formula	symmetry	system	theory	remark	result
trigonal GaInF₆	P3̄1c, #163	-	r2SCAN	-	electron Fröhlich coupling constant 3.33; electron-polaron binding energy Eb 173 meV; electron-polaron mass m_pol 1.0 mₑ; dimensionless Fröhlich hole–phonon coupling constant 10.6; average energy of the polar longitudinal-optic modes 50 meV
monoclinic praseodymium orthotantalate	P2₁/c, #14	-	r2SCAN	4f levels left out	formation energy relative to the convex hull 14 meV/atom; ρ 7.94 g/cm3; ΔHf (incl. SOC) -3.441 eV per atom
orthorhombic ZrScAgSe₄	Imma, #74	at T = 300 K	r²SCAN+rVV10	-	phonon frequency below which 50% of the heat is carried for a grain size of 100 nm 37 cm-1; phonon frequency below which 90% of the heat is carried for a grain size of 100 nm 180 cm-1
tetragonal Ba₅Sb₂O₂	P4/mmm, #123	hole transport	HSE06 with spin–orbit coupling	-	peak τ-scaled power factor σS²/τ at 300 K 3.1 ×10¹⁰ W/(m K² s); peak τ-scaled power factor σS²/τ at 600 K 9.6 ×10¹⁰ W/(m K² s); peak τ-scaled power factor σS²/τ at 900 K 17 ×10¹⁰ W/(m K² s)
Na2SO4	Cmcm	holes	r²SCAN with spin–orbit coupling	-	S (300 K, doping 1e+18 cm⁻³) 657 uV/K; S (300 K, doping 1e+19 cm⁻³) 460 uV/K; S (300 K, doping 1e+20 cm⁻³) 267 uV/K; S (300 K, doping 1e+21 cm⁻³) 104 uV/K
K2PdP2	Cmcm	-	r²SCAN+rVV10	-	rms displacement u_rms of K along [100] at T = 298 K 0.150 angstrom; rms displacement of K along the b axis at 298 K 0.164 angstrom; √⟨u_c²⟩ of K at 298 K 0.157 angstrom; rms displacement u_rms of Pd along [100] at T = 298 K 0.142 angstrom; rms displacement of Pd along the b axis at 298 K 0.116 angstrom; √⟨u_c²⟩ of Pd at 298 K 0.099 angstrom
monoclinic dilithium peroxide	C2/m, #12	n-type carriers	HSE06 with spin–orbit coupling	-	S (600 K, doping 1e+18 cm⁻³) -658 uV/K; S (600 K, doping 1e+19 cm⁻³) -460 uV/K; S (600 K, doping 1e+20 cm⁻³) -265 uV/K; S (600 K, doping 1e+21 cm⁻³) -95 uV/K
rhombohedral Sc₂Rb₃Cl₉	R3̄c, #167	-	r²SCAN+rVV10	-	closest Sc–Cl contact distance 2.39 angstrom; closest Rb–Cl contact distance 3.49 angstrom
ZnInGaTe2Se2	C2	-	r²SCAN with spin–orbit coupling	-	Seebeck coefficient at zero doping and T = 600 K -396 uV/K; Seebeck coefficient at zero doping and T = 900 K -329 uV/K
orthorhombic TaGaZn₂N₄	Pmn2₁, #31	-	r2SCAN	-	closest Ga–N contact distance 1.94 angstrom; closest Ta–N contact distance 1.94 angstrom; closest Zn–N contact distance 2.02 angstrom
monoclinic W₂VAlO₈	P2/c, #13	-	r²SCAN+U	-	centroid of the Al-projected phonon DOS 387 cm-1; centroid of the V-projected phonon DOS 302 cm-1; centroid of the W-projected phonon DOS 183 cm-1; centroid of the O-projected phonon DOS 482 cm-1
rhombohedral CdMgSeS	R3m, #160	-	r²SCAN and r²SCAN+rVV10	-	static εr 8